First-principles data

Compound & Symmetry & System & Theory & Work function [eV] \\
\hline
B2 LuCd(111) slab & - & top layer a half layer of Cd, then Lu & DFT (r2SCAN) & 3.5 \\
CoPd$_2$Pt(101) slab & P4mm & top layer Pd, then Co & DFT (r2SCAN) & 4.7 \\
Y4Si3 & I-43d & (110) surface, ending in half a plane of Si over YSi & DFT (r2SCAN) & 3.7 \\
Co7Ga & Fm-3m & (110) surface, ending in half a plane of Co over Co3Ga & DFT (r2SCAN) & 4.5 \\